H₅NI₂ [Imm2] was studied in DD-PBE0, where its calculated energy band gap equals 5.85 eV. Eu₂Mg₂SiGe [Pmc2₁] was studied in DFT-r2SCAN, where its formation energy from the elements equals -0.61 eV atom⁻¹. Ga₄As₃Bi [P4̄3m] was studied in DFT-HSE06 (remark: doubtful: it includes the strain energy of another functional's geometry), where its formation energy from the elements equals -0.31 eV atom⁻¹. Within HISS, LaAg2Ga2 [I4/mmm] is found to have a calculated energy band gap of 0.00 eV. Be₃MgS₃Se [P3m1] was studied in BLYP+U, where its CBM effective mass equals 0.54 m_0. Within mBJ, Sr3Al2O6 [I4/mmm] (+1.6% biaxial strain in the (001) plane) is found to have a calculated direct band gap of 4.491 eV. Measurements on unstrained Sr3Al2O6 (Pa-3) find a band gap of 6.3 eV. Cd₃Se₂Te [Imm2] was studied in DFT-PBEsol, where its lowest ω_opt(Γ) (< 0 if imaginary) equals 36.69 cm⁻¹, its average lattice thermal conductivity at room temperature equals 4.892 W m-1 K-1 and its average lattice thermal conductivity of the isotopically pure crystal at room temperature equals 4.954 W m-1 K-1. SrIr₃Ga₂ [P6/mmm] was studied in SCAN+rVV10 (remark: doubtful), where its density of states within about 0.2 eV of the Fermi energy equals 0.508 states/eV per atom. Nb₂Mo₃Al [R3̄m] was studied in HSE12s, where its calculated energy band gap equals 0.00 eV. Within optB86b-vdW, WRuPtNi [Pmmm] (remark: doubtful: it includes the strain energy of another functional's geometry) is found to have an alloy formation enthalpy from the P4/mmm parent compounds WRu₂Ni and WPt₂Ni of -75.42 meV atom⁻¹. Within PBEsol+DMFT, HfNb2C2 [R-3m] is found to have a calculated energy band gap of 0.00 eV. Within DFT-HSE06, Mg₂HfO₄ [C2/m] is found to have a calculated energy band gap of 5.55 eV. CaZnAuAl [Cmc2₁] was studied in DFT-PBEsol, where its electrical resistivity at 300 K equals 17.5 μΩ·cm. BaCaZn2Pb2 [P-3m1] was studied in PET-OMAD-S (machine-learned potential), where its lowest ω_opt(Γ) (< 0 if imaginary) equals 49.60 cm⁻¹. Within MACE-MPA-0 (machine-learned potential), ScPdAgZn [F4̄3m] (remark: without LO-TO splitting) is found to have a highest phonon wavenumber at q = 0 (without LO–TO splitting) of 192 cm⁻¹. Within MACE-MPA-0 (machine-learned potential), K₅AgO₂Te [P4/mmm] is found to have a VRH shear modulus G of 10.90 GPa, an E_Hill of 28.23 GPa, a C11 of 41.41 GPa, a C12 of 7.83 GPa, a C13 of 15.18 GPa and a C33 of 50.93 GPa.